PtSTe (0 1 0) (P21/m), 13.6 Å thin film; HSE12+SOC (remark: doubtful: it includes the strain energy of another functional's geometry); surface energy γ: 0.97 J/m2
Ga4Cu3La (P4/mmm), neutral H interstitial defect, 32-atom simulation cell, with respect to the elemental phases; r2SCAN meta-GGA; E_f: -0.26 eV
Al2GaInN4 (Amm2), neutral In-on-Ga antisite defect, 32-atom simulation cell, with respect to the elemental phases; DFT-LDA (remark: doubtful: it includes the strain energy of another functional's geometry); E_f: 1.03 eV
Al3In2P2As3 (Cm), Be dopant on an Al site (next to 1 As and 3 P), 1/15 substitution; DFT (PBEsol); substitution energy: 1.22 eV
TaScSr2O6 (C2/m), Mo dopant on a Ta site, 1/4 substitution; r2SCAN meta-GGA; calculated max. energy gap near EF: 2.120 eV; calculated highest occupied to lowest unoccupied eigenvalue gap: 0.492 eV
AgRbF2 (R-3m), neutral vacancy on the Rb sublattice, simulation box of 28 atoms; HISS; calculated max. energy gap near EF: 3.965 eV; calculated highest occupied to lowest unoccupied eigenvalue gap: 0.362 eV; net spin magnetic moment per cell: 1 μ_B; max. atomic spin moment ms: 0.131 μ_B
Ni4PdFe (1 1 0) (C2/m), 6.4 Å thin film; CHGNet 0.3.0 (machine-learned potential); surface energy γ: 1.58 J/m2
MgSr8 (I4/mmm); DFT (PBEsol); DOS within ~0.4 eV of EF: 1.222 states/eV per atom
L12 Ni3Ge, As dopant on a Ge site, dopant: As, 25%; DFT-LDA (remark: doubtful: the average over energy may be far from the value at the Fermi level itself, and can even change the other way); DOS within ~0.4 eV of EF: 0.567 states/eV per atom
HfZrMoZn (P4mm), (110) surface, 4.8 Å film; HSE06 hybrid DFT (remark: doubtful: it includes the strain energy of another functional's geometry); surface energy γ: 1.93 J/m2
InV8 (C2/m); r2SCAN meta-GGA; unit cell dimension a: 9.636 Å; unit-cell parameter b: 9.127 Å; c lattice constant: 3.076 Å; volumetric mass density: 6.766 g/cm³; mean nearest-neighbour (NN) spacing: 2.519 Å; mean separation ⟨d⟩ between indium and its 14 closest neighbors: 2.911 Å
Ga2Ni3Mn (P-3m1); HSE06 hybrid DFT (remark: doubtful: it includes the strain energy of another functional's geometry); formation energy: -0.41 eV atom⁻¹
YHg3 (P63/mmc), Au substituting for Hg, 1 in 18; PET-MAD-S 1.6 (machine-learned potential); substitution energy: -0.40 eV
MoHfN2 (Pnma); HSE06 hybrid DFT (remark: doubtful: it includes the strain energy of another functional's geometry); formation energy: -1.15 eV atom⁻¹
TaFeBa2O6 (Fm-3m), Sn dopant on a Fe site, 1/4 substitution; r2SCAN meta-GGA (remark: not the ground state; doubtful: the run may have ended in a false, metastable or unconverged electronic or spin state); substitution energy: -0.15 eV
Cs2GeF2Br4 (I4/mmm); r2SCAN meta-GGA; formation energy: -1.91 eV atom⁻¹
AuSrP (11-20) (P-6m2), 6.4 Å thin film; PET-OMat-S (machine-learned potential); surface energy γ: 0.74 J/m2
Sn2HfS4Se2 (C2/m), 2D form, 3 ML; DFT-LDA; IP: 6.11 eV
BiCuCa (P63mc), Te dopant on a Bi site, 1/8 substitution; HSE03; DOS within ~0.4 eV of EF: 0.230 states/eV per atom
HfK2H6 (10-10) (P-62m), 16.3 Å thin film; DFT (PBEsol); CBM depth below vacuum: 0.66 eV
ScRh3B (Pm-3m), neutral Rh vacancy, 35-atom cell, from the pure elements; r2SCAN meta-GGA; E_f: 1.17 eV
AgHfGe2 (1 0 0) (P4/nmm), 9.6 Å thin film; DFT (PBEsol); DOS within ~0.2 eV of EF: 0.560 states/eV per atom
Cu2Y2Te (P-6m2); HISS; K0: 71 GPa
Cd3Mg3Se5Te (Cm); PET-MAD-S 1.6+D3(BJ) (machine-learned potential); formation energy: -1.04 eV atom⁻¹